Y4PdZn in F-43m by r2SCAN -> unscreened Drude plasma energy 1.49 eV, position of the lowest plasmon resonance 12.19 eV, plasmonic FOM (−Re ε/Im ε) at 633 nm 0.09, total solar absorptance of an opaque surface 43 %, visible transmittance T_vis at a film thickness of 10 nm 23 %, average imaginary part of the interband relative permittivity (800–2500 nm) 34
Nb4InC2O in P-6m2 by r2SCAN -> EFG Vzz (O) 0.53 ×10²¹ V/m², η of the EFG at O 0.00, O NQCC (absolute value) 0.327 MHz, highest pure quadrupole resonance frequency of oxygen 0.098 MHz
Sr2Ir5Si4 in Fmmm by r2SCAN -> Sr 4d projected DOS at the Fermi level (states/eV per Sr atom) 0.38, Ir 5d projected DOS at the Fermi level (states/eV per Ir atom) 0.32, Si 3p projected DOS at the Fermi level (states/eV per Si atom) 0.25
Sn(SO4)2·2H2O in P21/c by r2SCAN+rVV10 -> mean Bader effective charge QB of Sn 2.72 e, mean Bader effective charge QB of H 0.68 e, mean Bader effective charge QB of S 4.08 e, mean Bader effective charge QB of O -1.36 e
Co2GeAs in P21/c by r2SCAN -> σ_abs/V for a small spherical nanoparticle in water at λ = 400–700 nm 12 μm²/μm³, σ_abs/V for a small spherical nanoparticle in water at λ = 700–1350 nm 3.3 μm²/μm³
Cu2MnTe4 in Imma by r2SCAN -> electronic density of states at the Fermi level N(EF) 0.62 per eV per atom
Ba2PmAg5S6 in C2/m by r2SCAN shifted to the HSE06 gap -> static index of refraction (electronic only) 2.51, high-frequency dielectric constant ε∞ 6.28, index of refraction n for 589 nm light 2.70, double refraction at long wavelengths 0.084, birefringence at 589 nm 0.090, lowest photon energy with direct absorption coefficient α_dir ≥ 1 μm⁻¹ 2.45 eV
K2MnGeTe4 in I-42m by r2SCAN+rVV10 -> net magnetic moment μ 0.00 Bohr magnetons per atom